{"formula": "BaTiO₃ adopting a defect-pyrochlore lattice", "case": "stress-free", "xc": "r2SCAN+rVV10", "remark": "not checked against measurements; the defect-pyrochlore cell is probably only metastable; the defect-pyrochlore cell's phonons weren't tested", "ΔE vs. perovskite [meV per formula unit]": 1857.4}
{"formula": "zinc-blende GaSb", "sg": "F-43m", "case": "interstitial Ta, with the pure elements as reservoirs", "xc": "HSE", "remark": "an unsure finite-size correction; a lower state may be missing; a hybrid suits this metal reservoir poorly; not checked against measurements", "defect formation energy with EF halfway between the VBM and CBM [eV]": 3.60, "thermodynamically stable charge state at EF = E_VBM + Eg/2 [e]": 2, "formation energy at the VBM for charge state +2 [eV]": 2.72, "formation energy at the VBM for charge state +1 [eV]": 3.21, "formation energy at the VBM for charge state 0 [eV]": 3.98}
{"formula": "sapphire (aluminium oxide)", "case": "Cu substituting for Al (Cu_Al), charge -1, spin 1/2, about C1 symmetry, nucleus: Cu with 6 O at 1.92 to 2.16 Å, part of the defect and with the most spin", "xc": "DD-PBE0 on HSE06 geometries", "remark": "transition-metal guests' couplings missed their lab check; much of the isotropic part may be the PAW potential's error; the orbital term is left out, and may be large", "isotropic hyperfine coupling constant a_iso for ⁶³Cu [MHz]": -250}
{"formula": "silicon", "sg": "Fd-3m", "case": "in tension along [110], other stresses relaxed", "xc": "r²SCAN", "[001] lateral strain at a longitudinal tensile strain of 30% [%]": -18.1, "[001] lateral strain at a longitudinal tensile strain of 31.2% [%]": -19.0, "[001] lateral strain at a longitudinal tensile strain of 32.5% [%]": -22.8}
{"formula": "4H-SiC/SiO₂ heterostructure formed on the polar faces", "case": "interstitial H (charge +1; at the interface at the C face (000-1) of 4H-SiC; nearest its centre are H at 0.0 Å, C at 1.1 Å and Si at 1.8 Å) in a stack", "xc": "PBEsol on HSE06 geometries", "remark": "atoms' shifts narrowly missed their lab check; one small model of the interface", "defect-induced O 1s BE shift in the initial-state approximation (one atom, 3.3 Å from the defect center) [eV]": 0.54, "defect-induced C 1s BE shift in the initial-state approximation (one atom, 3.3 Å from the defect center) [eV]": 0.69, "defect-induced Si 2p BE shift in the initial-state approximation (one atom, 3.3 Å from the defect center) [eV]": 0.55}
{"formula": "Co", "sg": "P63/mmc", "case": "cleavage through a sheet of interstitial H in the (0001) plane, 9.56 H per nm² or 1 per 2 primitive cells of the plane, neutral cell, cut between atomic planes 1.98 Å apart", "xc": "GGA-PBEsol", "maximum local magnetic moment at a rigid opening of 2.2 Å [μ_B]": 1.76, "largest magnetic moment on any atom after complete rigid separation [μ_B]": 1.76}
{"formula": "amorphous InGaZnO₄ (a-InGaZnO₄)", "case": "Zn atom (bonded to 4 O at 1.94 to 2.05 Å), defect-free, quenched sample 1", "xc": "r²SCAN", "remark": "such values missed their lab check; a learned potential made the glass", "electric quadrupole interaction constant C_Q(⁶⁷Zn) [MHz]": -17.5, "EFG asymmetry parameter η": 0.81}
{"formula": "bare Ru(0001)", "case": "reaction [C4H7O2]* + HfCp(NMe2)3 → NMe2* + [C4H7O2]Hf(C5H5)(NMe2)2* (HfCp(NMe2)3 = (cyclopentadienyl)tris(dimethylamido)hafnium) at a full inhibitor layer of butanoic acid (bound by nPrCOOH → C4H7O2* + ½ H2; 6.3 per nm²), less one molecule per cell,, 1.57 nm² cell", "xc": "rev-vdW-DF2//r2SCAN+rVV10", "remark": "not checked against measurements; a structure isn't fully relaxed; a surface atom is drawn up, over an unknown barrier; from a constrained structure, not a true saddle; its electronic state is in doubt", "TS energy relative to separated reactants [eV]": 6.48, "barrier height measured from the adsorbed state [eV]": 6.99}